Calculated properties

Within r²SCAN+rVV10, a single Ni adatom at a close-packed step on vicinal Au(100) is found to have a nearest-neighbour distance to Au at the foot of the step of 2.51 Å, a q_Bader at the step foot of 0.44 e and a magnitude of the Hirshfeld spin moment at the step's foot of 1.06 μ_B.